Calculated properties

At the LDA level, a bilayer of α-In2Se3-type In2S3 (fourfold side up) on α-In2Se3-type In2S3 (fourfold side down) midway between AbBcA BaCcB and AbBcA CbAaC stacking (stacking order: bottom → top, anions: uppercase, doping: symmetric dual gate, carrier temperature: 300 K, geometry: fixed) (remark: not checked against measurements) shows an electronic free energy relative to AbBcA BaCcB stacking with 3×10¹³ electrons per cm² of 22.31 meV per unit cell.